Q: What does Boltzmann equation in r2SCAN+U give for ZnFeF4 [Cmmm, no. 65]?
A: The κ_C/(κ_P + κ_C) at T = 300 K (r2SCAN+U phonon BTE) is 5.69 % and the mean phonon Γ/ω at 300 K (r2SCAN+U BTE) is 3.44 %.

Task: estimate the Boltzmann equation in r2SCAN+U result for NiCoV4O12 [C2, no. 5].
Answer: κ_C/(κ_P + κ_C) at T = 300 K (r2SCAN+U phonon BTE) 18.96 % and mean phonon Γ/ω at 300 K (r2SCAN+U BTE) 3.35 %

Task: estimate the Boltzmann equation in r2SCAN+U result for BaSrNiWO6 [F-43m, no. 216].
Answer: κ_C/(κ_P + κ_C) at T = 300 K (r2SCAN+U phonon BTE) 18.41 % and mean phonon Γ/ω at 300 K (r2SCAN+U BTE) 3.82 %

Task: estimate the Boltzmann equation in r2SCAN+U result for Ba2NiUO6 [Fm-3m, no. 225].
Answer: κ_C/(κ_P + κ_C) at T = 300 K (r2SCAN+U phonon BTE) 8.20 % and mean phonon Γ/ω (r2SCAN+U, 300 K) 2.5 %

Q: What does Boltzmann equation in r2SCAN+U give for double perovskite Mn2CrSbO6?
A: The κ_C/(κ_P + κ_C) at T = 300 K (r2SCAN+U phonon BTE) is 13.20 % and the mean phonon Γ/ω at 300 K (r2SCAN+U BTE) is 2.82 %.

Measurements on MgO (Fm-3m) find a thermal conductivity of 36 W/(m K) (filler material).
Task: estimate the Boltzmann equation in r2SCAN+U+rVV10 result for MgO.
Answer: κ_C/(κ_P + κ_C) at T = 300 K (r2SCAN+U phonon BTE) 0.35 %, lowest directional κ_L at 300 K (r2SCAN+U, phonon BTE) 62.62 W m-1 K-1, ratio of κ_ph along the most conductive direction to that along the least conductive (300 K, Boltzmann equation, r²SCAN+U) 1.00, mean phonon Γ/ω at 300 K (r2SCAN+U BTE) 0.66 % and average lattice thermal conductivity at 300 K (dispersion-corrected r2SCAN+U) 62.6 W m-1 K-1

Task: estimate the Boltzmann equation in r2SCAN+U result for Pb2Ti4O9F2 [C2/m, no. 12].
Answer: κ_C/(κ_P + κ_C) at T = 300 K (r2SCAN+U phonon BTE) 39.12 %, ratio of κ_ph along the most conductive direction to that along the least conductive (300 K, Boltzmann equation, r²SCAN+U) 1.75, lowest directional κ_L at 300 K (r2SCAN+U, phonon BTE) 1.61 W m-1 K-1, mean phonon Γ/ω at 300 K (r2SCAN+U BTE) 5.10 % and average lattice thermal conductivity at 300 K from the Boltzmann transport equation with r2SCAN+U 2.03 W m-1 K-1

Q: What does Boltzmann equation in r2SCAN+U give for delafossite CuFeO2 [R-3m, no. 166]?
A: The κ_C/(κ_P + κ_C) at T = 300 K (r2SCAN+U phonon BTE) is 1.00 % and the mean phonon Γ/ω (r2SCAN+U, 300 K) is 2.0 %.